Computed values

Formula & Space group & Case & Theory & Remark & Result \\
\hline
P42/nmc tetragonal ZrO₂ containing 3.12% calcium and 6.25% niobium on the metal sites & - & fully relaxed Zr₂₉Nb₂CaO₆₄ supercell, one special quasi-random structure & r2SCAN+rVV10 & - & cell volume per cation 33.59 Å³ \\
a (001) superlattice of rutile TiO2 and SiO2 & - & 1 and 3 cation planes in turn, stress-free, space group Cmmm, the ideal rutile cell's axes a ≤ b, single domain at 0 K and fixed strain & DFT-PBEsol & the same calculation in r2SCAN+rVV10 missed its lab check; undoped rutile TiO2 comes out much too soft & average static permittivity ⟨εs⟩ 24.0; static εr normal to the layers 16.6; static κ along the a axis 27.7; εb(0) 27.7; static dielectric constant along c 16.6 \\
Pca2_1 HfO₂ (111) slab in vacuum (5 cation layers) & - & polar axis along c, 1 O per surface replaced by 2 F each, per 45 Å² cell & r2SCAN+rVV10 & not checked against measurements; the k-mesh can miss a band edge & ionization potential (IP) on the positive-polarization side 5.86 eV; VBM depth below the vacuum level of the negative polar face 8.20 eV; electron affinity χ of the positively poled surface 2.75 eV; EA (negative polar face) 5.09 eV; calculated band gap Eg (counting any surface states) 3.10 eV \\
wurtzite aluminum nitride & P6₃mc & V_N-As_N, in the lowest-energy configuration along its migration path & DFT (r2SCAN) & a rival form or path lies close; not checked against measurements & V_rel (q = +1, EF = VBM) 16.2 Å³; defect relaxation volume in charge state +1 at EF = E_CBM 22.9 Å³ \\
Tl segregated at the Σ9 (221)[11̄0] symmetric tilt grain boundary in fcc Au & - & 1 solute atom per 0.77 nm² & RPBE & the same calculation in r2SCAN missed its lab check & segregation energy at the most stable site, relative to a substitutional site in bulk Au (negative = favorable segregation) -0.38 eV \\
reaction Ru(CH3)Cp(CO)2(g) + 7 O2(g) → Ru(s) + 8 CO2(g) + 4 H2(g) & - & - & optB88-vdW//rev-vdW-DF2 & this method missed its lab check, putting depositions too far uphill & reaction energy (electronic) -28.72 eV; reaction free energy ΔG(T = 200 °C, pi = 1 bar for each gas) -31.12 eV; reaction free energy ΔG(T = 300 °C, pi = 1 bar for each gas) -31.52 eV; reaction free energy ΔG(T = 400 °C, pi = 1 bar for each gas) -31.94 eV \\
gas-phase dissociative ionization e⁻ + SiH(NEt2) → Si(NEt2)⁺ + H + 2 e⁻ & - & - & CCSD(T)//ωB97X-D3(BJ) & not checked against measurements & reaction threshold energy from thermochemistry at 0 K 9.34 eV \\
gaseous Ni(acac)2 & - & acac: acetylacetonate & PBE0-D3(BJ)//ωB97X-D3(BJ) & a ground state's spin is unsure & singlet–triplet gap (ES − ET) 3.9 kJ mol⁻¹ \\
amorphous InGaZnO4 & - & In atom (bonded to 5 O; 3.55 Å from the defect) at interstitial H (charge -1; as a hydroxyl; nearest metals Zn at 2.3 Å, Ga at 2.3 Å, In at 2.6 Å, Ga at 2.7 Å and Ga at 3.2 Å) & LAK on r2SCAN geometries & such values missed their lab check, which had only other elements; a learned potential made the glass; it may ionize in a larger cell; metals trap two of the electrons, and in HSE06 such forms are almost never as stable as charge +1; includes a lasting rearrangement of the glass & ¹¹⁵In quadrupolar coupling constant C_Q 249 MHz \\
layered hexagonal GaN doped with 33.3 cat% In, held flat & - & film constrained in plane to the (0001) net of the wurtzite phase, equibiaxial strain -2%, alloy modeled by one Ga₃₂In₁₆N₄₈ SQS & r2SCAN+rVV10 & the same calculation in HSE06 missed its lab check & calculated band gap Eg (counting any defect levels) 1.38 eV \\
hafnon (hafnium orthosilicate) & - & Hᵢ-V_Hf, charge -3, C1 symmetry, local vibrational mode: the only one, mainly a stretch of O-H & DFT (r2SCAN) & - & ν_anh(0→1) of the uncoupled mode 3384 cm⁻¹; anharmonic v = 0 → 2 transition wavenumber 6569 cm⁻¹; anharmonic fundamental frequency with H replaced by D 2506 cm⁻¹; anharmonic isotopic frequency ratio ν_H/νD 1.350; percentage change in wavenumber from harmonic to anharmonic -5.3 % \\
amorphous Al2O3 with 7.2 OH per nm² & - & isopropoxodimethylaluminium adsorbed on a full inhibitor layer of acetic acid (bound by AcOH + OH* → C2H3O2* + H2O; 5.4 per nm²), 1.11 nm² cell & transition-state theory on HSE06-D3(BJ)//r2SCAN+rVV10 & not checked against measurements; one patch of a glass that a learned potential made; the reference layer relaxed to a lower form; the slab has a lower form; with estimated vibrations & Arrhenius activation energy of molecular desorption at 250 °C 1.37 eV; log10(k_des/s⁻¹) for molecular desorption at 150 °C 6.5; log10(k_des/s⁻¹) for molecular desorption at 250 °C 9.6; log10(k_des/s⁻¹) for molecular desorption at 350 °C 11.7 \\
gas-phase dissociative ionization e⁻ + Cu(dmap) → Cu + dmap⁺ (rearranged) + 2 e⁻ & - & dmap: 1-dimethylamino-2-propoxo & r2SCAN-D4//ωB97X-D3(BJ) & not checked against measurements & reaction threshold energy from thermochemistry at 0 K 8.04 eV \\
amorphous phase of In-Ga-Zn-O with 2:1:1 cation stoichiometry & - & In atom (neighbours O at 2.05, 2.15, 2.20 and 2.20 Å; H at 1.80 Å; nearest metal In at 3.28 Å; 1.8 Å from the defect) at interstitial H (charge -1; as H on metal; nearest metals In at 1.8 Å, Ga at 2.4 Å, In at 2.6 Å, In at 3.2 Å and Zn at 3.4 Å) & LAK on r2SCAN geometries & such values missed their lab check, which had only other elements; a learned potential made the glass; usually not the lowest form at this charge; includes a lasting rearrangement of the glass & ¹¹⁵In quadrupolar coupling constant C_Q -230 MHz; asymmetry parameter η of the electric field gradient tensor 0.27 \\
near-interface oxygen vacancy in a-SiO₂/a-InGaZnO₄, structural model 2 & - & 2.1 Å into the amorphous InGaZnO4 from interface 2, total charge 0, reaction: the O vacancy + H2 → 2 H on its cations & HISS + transition-state theory with a kT/h prefactor & one path at one site in one model; the H2 is bound to the site; not checked against measurements & log10 k_−1 (k_−1 in s⁻¹, reverse step, ZPE-corrected) at 125 °C -6.4; log10 k_−1 (k_−1 in s⁻¹, reverse step, ZPE-corrected) at 400 °C 1.7 \\
the transition state in the aqueous cleavage of the Si-N bond of Si(OH)-NH at a corner of the cage Si4(NH)6, whose other corners bear H (a cluster model of silicon nitride) by HF2⁻ & - & 3 further explicit waters, etchant at 1 mol/L, direct path with no adduct; at this point: Si-F forms and Si-N breaks & B3LYP-D4/C-PCM & - & r(Si–N_leaving) 1.878 angstrom; magnitude of the imaginary frequency ν‡ 31 cm⁻¹; Si···F distance for the bond being formed 2.785 angstrom; angle between the forming bond and the leaving-group bond 174 deg \\
gas-phase reaction GaCl2(SMe) → GaCl2 + SMe & - & - & CCSD(T)//PBE0-D3(BJ) & not checked against measurements & DH_298 (bond dissociation enthalpy) 323.0 kJ mol⁻¹ \\
HfZrO4 & P-1 & Ge on Hf's site, an ordered alloy, in the growth that favours it most, with chemical potentials relative to the elements of -3.38 eV for Ge and -9.21 eV for Hf & r2SCAN with HSE06 band edges & not checked against measurements & energy of formation for net charge +2 with the electron chemical potential at the VBM -0.09 eV; energy of formation for net charge 0 with the electron chemical potential at the VBM 1.37 eV; energy of formation for net charge -1 with the electron chemical potential at the VBM 5.32 eV; energy of formation for net charge -2 with the electron chemical potential at the VBM 8.82 eV; ΔHf (EF = E_VBM + Eg/2) 1.37 eV \\
the aqueous half-reaction [CuF3(H2O)]⁻ + e⁻ ⇌ [CuF3]²⁻ + H2O & - & - & r2SCAN-D4/SMD//B3LYP-D4 with no outer waters and a literature proton hydration energy & the same calculation in ωB97M-V/SMD missed its lab check; the method's mean absolute error on like measurements is 0.26 V & E⁰ vs. standard hydrogen electrode -0.78 V \\
Pca2_1 ZrO₂ (100) slab in vacuum (6 cation layers) & - & polar axis along c, 2 O per surface replaced by 2 F each, per 26 Å² cell & r2SCAN on r2SCAN+rVV10 geometries & not checked against measurements & surface energy σ (mean of both faces, relative to the crystal and free HF and H2O at 0 K) -1.24 J/m^2; E_form referenced to monoclinic P21/c bulk and free molecular HF and H₂O at 0 K -281.8 meV per cation; bulk energy difference ΔE, parent phase minus monoclinic (P21/c) phase 50.0 meV per cation; oxygen-to-fluorine substitution energy of the bare film per O replaced by 2 F (reactant HF, byproduct H₂O, negative if favorable) -2.204 eV; magnitude of the vacuum-level step across the film 0.00 eV \\
Si/Ce co-substituted HfO₂ (monoclinic, P21/c) with cation fractions of 6.25% and 6.25%, respectively & - & fully relaxed Hf₂₈Si₂Ce₂O₆₄ supercell, one special quasi-random structure & hybrid DFT (HSE06) & not checked against measurements & minimum pseudocubic lattice parameter 5.137 angstrom; pseudocubic lattice parameter bpc, with apc ≤ bpc ≤ cpc 5.138 angstrom; maximum pseudocubic lattice parameter 5.372 angstrom \\
r-TiO₂ (rutile phase) & - & (110) film strained 25% of the way to the lattice of IrO2, space group Cmm2, the ideal rutile cell's axes a ≤ b, single domain at 0 K and fixed strain & DFT-PBEsol & the same calculation in r2SCAN+rVV10 missed its lab check; functionals disagree on whether it's polar; the cell is polar, so this may be a frozen ferroelectric's response; undoped rutile TiO2 comes out much too soft & out-of-plane dielectric constant between fields of ±1 MV/cm 285; out-of-plane induced polarization at 1 MV/cm 25.15 μC cm⁻²; energy density ∫E dP on charging to 1 MV/cm along the surface normal 12.42 J/cm³ \\
ABC-type thermal ALD of Mo on Mo(110) (A = MoOF₄, B = CH₃CH₂I, C = H₂) & - & doses: 10 Pa for 2 s then 100 Pa for 10 s then 100 Pa for 10 s, with 5 s purges & a mean-field microkinetic model on rev-vdW-DF2 (worse than guessing on published processes) & this model missed its lab check; saturation is unsure, as dense layers rebuild the surface; no growth of Mo; that may be false, as this functional puts deposition too far uphill & net growth per cycle (GPC) of Mo at 100 °C 0.00 atoms/nm²; net growth per cycle (GPC) of Mo at 200 °C 0.00 atoms/nm² \\
two-atom system of uncharged Si and P in free space & - & zero of energy at infinitely separated atoms, lowest electronic state obtained & scalar-relativistic r2SCAN & not checked against measurements & interaction energy at a separation of 0.9 Å 83.39 eV; interaction energy at a separation of 1 Å 56.48 eV; interaction energy at a separation of 1.1 Å 37.86 eV; interaction energy at a separation of 1.2 Å 24.32 eV; interaction energy at a separation of 1.3 Å 14.44 eV; interaction energy at a separation of 1.4 Å 7.465 eV \\
t-phase Hf₀.₅Zr₀.₅O₂ (space group P42/nmc) with 6.25 cation% Ti & - & -2% biaxial strain relative to the polar phase's (001) plane, lowest-energy orientation for this phase, one Hf₁₅Zr₁₅Ti₂O₆₄ SQS cell & r2SCAN+rVV10 & - & Ti effective coordination number 4.3; mean bond length around Ti 1.893 angstrom; Hf effective coordination number 6.8; mean bond length around Hf 2.129 angstrom; Zr effective coordination number 6.8; mean bond length around Zr 2.139 angstrom \\
two-atom system of uncharged Na and Pb in free space & - & spin-polarized (unrestricted), lowest state found & scalar-relativistic Hartree-Fock & unlike r2SCAN's & number of spin-up minus spin-down electrons with the atoms 0.25 Å apart 3; number of spin-up minus spin-down electrons with the atoms 1 Å apart 3 \\
defective SrTiO₃ in the perovskite structure with 2 H_int and 1 strontium vacancy per 8-formula-unit cell & - & lowest in energy of the configurations tested, no applied stress, space group Pm & DFT-PBEsol & not checked against measurements & min. optical phonon freq. at Γ (41 atoms/cell, no NAC) 59 cm⁻¹; highest Γ-point optical phonon frequency (41-atom cell, without LO-TO splitting) 3613 cm⁻¹ \\
Ta in place of Hf at the 180° domain wall on (010) in polar orthorhombic (Pca21) HfO2 & - & with the tetragonal pattern kept and the polar layers in register, charge +1, defect at (0, 0, 0) of the non-polar parent's cell, one defect per 53 Å² of wall, wall moving with oxygen staying in its cation tetrahedron & PBEsol on r2SCAN+rVV10 geometries & not checked against measurements; uncorrected for its images' field, which can attract the wall & energy barrier for the DW to step through the point defect, easy direction of motion 0.388 eV; energy barrier for the domain wall to step through the defect in the harder direction 0.417 eV; overall migration barrier of the domain wall past the defect in the easier direction 0.424 eV; overall migration barrier of the domain wall past the defect in the harder direction 0.425 eV \\
a-Ta₂O₅ slab with 4.7 surface OH per nm² & - & tricarbonyl(2,3-dimethylbutadiene)ruthenium adsorbed, 1.27 nm² periodic slab, gas held at 10 Pa & transition-state theory on r2SCAN+rVV10 & not checked against measurements; one patch of a glass that a learned potential made; the slab has a lower form & lg θeq for molecular adsorption at 250 °C, with no reactions considered -3.9 \\
gas-phase reaction RuCp2 + H2 → RuCpH + CpH & - & - & PBE0-D3(BJ) & - & magnitude of the imaginary vibrational frequency at the first-order saddle point 668 cm⁻¹; breaking H-H bond length in the transition state 1.766 angstrom; interatomic distance between ruthenium and carbon in the transition state, for the bond that breaks 2.322 angstrom; C···H separation in the TS structure for the nascent bond 1.640 angstrom; Ru···H separation in the TS structure for the nascent bond 1.580 angstrom \\
SrO/BaO superlattice (rock salt, (110) orientation) & - & 2 and 2 cation planes in turn, stress-free, space group Pmmn, pseudocubic axes a ≤ b, single domain at 0 K and fixed strain & r2SCAN+rVV10 with PBEsol's Born charges and ε∞ & not checked against measurements & average static permittivity ⟨εs⟩ 31.5; static εr normal to the layers 27.2; static κ along the a axis 31.6; εb(0) 31.6; static dielectric constant along c 31.2 \\
clean GaN(0001)-2×2 with Ga adatoms & - & band of the Ga-O stretch of OH bonded to Ga (one mode per cell) at the reacting site after the step H2O(g) → OH* + H* (at an adatom and the nearest rest atom (bare Ga and bare Ga)), 1.0 nm² supercell & rev-vdW-DF2 & the product may have lower forms & harmonic normal-mode frequency 599 cm⁻¹ \\